{"formula": "LiPtBe2", "sg": "Fm-3m", "xc": "GGA-PBEsol", "ω_log [meV]": 19.9, "clean-limit London penetration depth [nm]": 29, "ξ_0 (clean limit) [nm]": 307, "superconducting gap variation over the Fermi surface [%]": 33, "twice the first moment of the Eliashberg function α²F(ω) [meV²]": 664}
{"formula": "Rh₃H₈", "sg": "No. 221", "xc": "GGA-PBEsol", "ω_log [meV]": 38.0, "clean-limit London penetration depth [nm]": 68, "ξ_0 (clean limit) [nm]": 30, "superconducting gap variation over the Fermi surface [%]": 47, "twice the first moment of the Eliashberg function α²F(ω) [meV²]": 4591}